Calculated properties

BEEF-vdW gives a Zr substitutional on Ta (site 3 of 3) in monoclinic Mo<sub>3</sub>Ta<sub>5</sub> (C2/m) (substituted fraction x = 1/15) a density of states within about 0.4 eV of the Fermi energy of 0.864 states/eV per atom.